Computed values

- Co(110) (Fm3̄m, #225), 4.9 Å film: GGA-PBE magnetic moment 1.74 μB/atom
- CoNi₆(100) (C2/m, #12), 14.9 Å film: GGA-PBEsol magnetic moment 0.79 μB/atom
- CuCrSe₂(112̄0) (R3m, #160), 5.5 Å film: vdW-DF2 magnetic moment 0.75 μB/atom
- CoAl(101̄0) (R3̄m, #166), 6.2 Å film: GGA-PBEsol magnetic moment 0.32 μB/atom
- rutile CrO2 (P42/mnm), (100) surface, 8.8 Å film: GGA-PBEsol magnetic moment 0.67 μB/atom
- La₂Co₃ (Cmce, #64): r²SCAN magnetic moment 0.48 μB/atom
- Cr2ICl2Br3, sheet: HSE06 magnetic moment 0.75 μB/atom
- Fe₂NiSi(110) (F4̄3m, #216), 7.9 Å film: GGA-PBEsol magnetic moment 1.17 μB/atom
- CrRu₂Si(110) (Fm3̄m, #225), 8.3 Å film: GGA-PBEsol (remark: not the ground state) magnetic moment 0.47 μB/atom
- NiPt(112̄0) (P6̄m2, #187), 9.5 Å film: vdW-DF-cx magnetic moment 0.53 μB/atom
- Na₂CuF₄(010) (P2₁/c, #14), 4.6 Å film: GGA-PBEsol magnetic moment 0.14 μB/atom
- hexagonal Gd₂O₃: GGA-PBEsol magnetic moment 2.80 μB/atom
- Fe₆AlAsN₂(100) (I4̄2m, #121), 10.4 Å film: r²SCAN magnetic moment 1.33 μB/atom
- NiAs-type CrTe(101̄0), 3.5 Å film: GGA-PBEsol magnetic moment 1.97 μB/atom
- VSnS₄ (C2/m, #12), 2D form, 1 layer: PBE+D3(BJ) magnetic moment 0.13 μB/atom
- FePtPd₂Ni₂(100) (C2, #5), 8.7 Å film: GGA-PBE magnetic moment 0.91 μB/atom